O2Ru (space group Pa-3), gallium substitutional on ruthenium (Ga_Ru), substituted fraction x = 1/8; DFT (r2SCAN); lattice constant a: 4.836 Å; mean distance from the doped site to its 6 nearest neighbours: 2.009 Å; change in volume per atom: -0.121 %
NiY2Zn (space group Fm-3m), platinum substitutional on nickel (Pt_Ni), substituted fraction x = 1/8; TM; density of states within about 0.4 eV of the Fermi level: 0.713 states/eV per atom